BaGaN [P4/nmm]
functional: r2SCAN+rVV10
net moment: 0.0 μB per atom

N4NaZr3 [Pm-3m]
functional: DFT (r2SCAN)
volume: 12 Å³ per atom

AlCo7 [Fm-3m], (211) face
functional: DFT (r2SCAN)
surface energy: 2.5 J/m²

N4Ti4Y [I4/m]
functional: DFT (r2SCAN)
density: 5.36 g/cm³
energy above competing phases: 102 meV/atom
cohesive energy: 6.38 eV/atom
states at Fermi level: 0.32 per eV per atom

Pd7Se4 [P21212], (001) face
functional: DFT (r2SCAN)
adsorption energy of H by r2SCAN: -0.26 eV
adsorption energy of CO by r2SCAN: -0.835 eV
adsorption energy of H less that of CO by r2SCAN: 0.57 eV

BiIn3S6 [P21/m]
functional: r2SCAN+rVV10
energy of formation: -0.7 eV per atom

body-centered cubic tungsten
functional: r2SCAN+rVV10
net moment: 0.0 μB per atom

Ba2O5Sc2 [Pbam]
functional: DFT (r2SCAN)
depth of the self-trapped hole's level: 1.35 eV
hole self-trapping energy: 0.51 eV

SrTeO4 [Pbcn]
functional: r2SCAN+rVV10
electrons' distance to the next band at their edge: 0.78 eV
holes' least distance to the next band, among the states near their edge: 0.00 eV
hole mass in the lightest direction: 1.68 mₑ
hole mass in the heaviest direction: 22.07 mₑ
distance from the holes' edge to the other spin's: 0.00 eV
holes' distance to the next band at their edge: 0.01 eV

Ge2O48PdSi21 [C2]
functional: DFT (r2SCAN)
energy of formation: -2.8 eV per atom

C16LiV40 [P1], without spin polarization
functional: DFT (r2SCAN)
density: 6.15 g/cm³
cohesive energy: 5.83 eV/atom
states at Fermi level: 0.526 per eV per atom

Tb2RuAl4Si2 [I4/mmm], (001) surface
functional: DFT (r2SCAN)
surface energy: 0.9 J/m²

olivine-type lithium cobalt phosphate
functional: r2SCAN+U
bulk modulus: 103 GPa

Sn2Ta [Fddd], (011) face
functional: DFT (r2SCAN)
remark: on (011), next to Ta
barrier to splitting adsorbed CH4 in r2SCAN: 0.88 eV
barrier to splitting gaseous CH4 in r2SCAN: 0.734 eV
energy of CH4's fragments side by side in r2SCAN: 0.24 eV
transition-state energy for splitting CH4 in r2SCAN: 0.73 eV

ordered Hg0.25Zn0.75Te [Pmn21]
functional: DFT (r2SCAN)
volume: 30 Å³ per atom

BaCa3O8Pb2 [Pm]
functional: DFT (r2SCAN)
electronic permittivity by r2SCAN: 4.38

Cs3As2Br9 [P-3m1]
functional: r2SCAN+rVV10
shear modulus: 10 GPa
Young's modulus: 26 GPa

Ni40B16S [P1], no spin
functional: DFT (r2SCAN)
density: 8.14 g/cm³
cohesive energy: 5.30 eV/atom
states at Fermi level: 0.434 per eV per atom

Pb4Sn11VTe16 [Cm], (20-1) surface
functional: r2SCAN+rVV10
surface energy: 0.3 J/m²

GeMg2P4Sn [I-4]
functional: hybrid DFT (HSE06)
calculated least direct gap: 2.27 eV
calculated band gap with spin-orbit coupling: 2.26 eV

Cr [Pm-3n]
functional: OFR2
density: 7.60 g/cm³
states at Fermi level: 0.48 per eV per atom
measured: density 7.152 g/cm³ (Cr3Si type)

CuGaGeS4 [I-4]
functional: DFT (r2SCAN)
energy of formation: -0.6 eV per atom

Bi2CaTe4 [R-3m]
functional: r2SCAN+rVV10
remark: no self-trapped carrier was found
hole self-trapping energy: 0.00 eV

Bi16InO48Sc15 [R3]
functional: r2SCANh
calculated band gap with spin-orbit coupling: 3.89 eV
density: 7.36 g/cm³
energy above competing phases: 32 meV/atom

AgCdLaP2 [P3m1]
functional: DFT (r2SCAN)
volume: 23 Å³ per atom

AgPb3Zr5 [P63/mcm]
functional: DFT (r2SCAN)
shear modulus: 53 GPa
Young's modulus: 136 GPa

ScZr3 [Pm-3m]
functional: DFT (r2SCAN)
volume: 23 Å³ per atom

Y3IrGa3Ge2 [P-62m]
functional: DFT (r2SCAN)
bulk modulus: 99 GPa

CoTi2Zr [Cmcm]
functional: DFT (r2SCAN)
elongation of the equilibrium shape: 1.01
flatness of the equilibrium shape: 1
share of the equilibrium shape on its main form of face: 15 %
mean surface energy of the equilibrium shape: 2.106 J/m²
formation energy of a 5 nm particle: 0.113 eV per atom
sphericity of the equilibrium shape: 0.97

Ba2PbO3 [P21/c]
functional: DFT (r2SCAN)
density: 6.98 g/cm³
energy above competing phases: 5 meV/atom
cohesive energy: 4.88 eV/atom

Ag40Au15Li [P1]
functional: DFT (r2SCAN)
bulk modulus: 112 GPa

InPtSc [P-62m], (10-11) face
functional: DFT (r2SCAN)
surface energy: 1.3 J/m²